crystal, symmetry, case, functional, remark, surface energy [J/m²]
Ca2C2Te, C2/m, (10-1) surface, DFT-r2SCAN, -, 0.43
tungsten sesquioxide (W2O3), R-3c, (10-14) face, DFT-r2SCAN, -, 2.34
Sr2FeRuO6 (strontium iron ruthenium oxide), P1, (1 1 -2) face, DFT-r2SCAN, may be polar, 1.33
LaTh2Sb3Te, Cc, (1 0 0) face, r²SCAN+rVV10, -, 1.00
Ti-Ta-Mn compound TiTaMn6, Fm-3m, (1 1 1) face, DFT-r2SCAN, -, 1.86
Cs4(OCN)Cl3, I4mm, (101) surface, DFT-r2SCAN, -, 0.14
Ti2CrCoAs2 (titanium chromium cobalt arsenide), P2_1/m, (1 0 -1) face, r²SCAN+rVV10, -, 2.02
MgAl6As4Te4, F-43m, (2 1 0) face, DFT-r2SCAN, perhaps lowered by a distortion, 0.69
Mn2GaGe (manganese gallium germanide), I4/mmm, (1 1 2) face, DFT-r2SCAN, -, 0.81
Th-Co compound ThCo2, I4_1/amd, (1 1 2) face, DFT-r2SCAN, -, 1.46
Cs4Pt(N3)2, I-42d, (0 0 1) face, r²SCAN+rVV10, may be polar, 0.34
Mn6As2Te3, Cmme, (001) surface, r²SCAN+rVV10, -, 0.41
Nb-Mn-Be-Zn compound Nb4Mn6BeZn, P-3m1, (11-22) face, DFT-r2SCAN, -, 2.27
MgCdZn2O4, I-42m, (110) surface, DFT-r2SCAN, -, 1.16
Co-Pd-Pt compound Co6PdPt, P4/mmm, (1 0 3) face, DFT-r2SCAN, -, 2.12
MnFeB (manganese iron boride), Ima2, (1 2 1) face, DFT-r2SCAN, -, 2.43
Ba2ZnAs2 (barium zinc arsenide), Ibam, (3 1 0) face, DFT-r2SCAN, -, 0.50
SrCe2Se4 (strontium cerium selenide), I-42d, (2 1 1) face, DFT-r2SCAN, may be polar, 0.64
Ag3Sn2Ge3P6, I-43m, (1 1 1) face, DFT-r2SCAN, may be polar, 0.86
Au2MoO6 (gold molybdenum oxide), P4_2/mnm, (2 0 1) face, DFT-r2SCAN, -, 0.03
Be3SiS5, P6_3mc, (0001) face, DFT-r2SCAN, may be polar, 0.30
K2Na2VMo3O12, Cc, (20-1) surface, DFT-r2SCAN, -, 0.50
La-Ni-Ga compound La2NiGa3, P6/mmm, "(10-11) face, spin-unpolarized", DFT-r2SCAN, perhaps lowered by a distortion, 1.10
KTlBr4 (potassium thallium bromide), Pnna, (1 0 1) face, r²SCAN+rVV10, -, 0.18
Cs4SnTe4, I-42m, (110) surface, r²SCAN+rVV10, -, 0.07
Hf-Zn compound HfZn3, I4/mmm, (1 1 0) face, DFT-r2SCAN, -, 1.59
K4NbB3N6, Im-3m, (2 1 1) face, DFT-r2SCAN, perhaps lowered by a distortion, 0.30
Ta-Nb-Mn compound Ta2NbMn3, P-3m1, "(10-10) face, spin-unpolarized", DFT-r2SCAN, -, 3.42
GdBrCl, R3m, (11-20) face, r²SCAN+rVV10, -, 0.73
pseudobrookite iron(III) titanate, -, (0 1 1) face, DFT-r2SCAN, may be polar, 1.13
TaNiB (tantalum nickel boride), Pnma, "(2 1 0) face, spin-unpolarized", DFT-r2SCAN, -, 3.06
ThVO4 (thorium vanadium oxide), I4_1/a, (0 0 1) face, DFT-r2SCAN, -, 0.96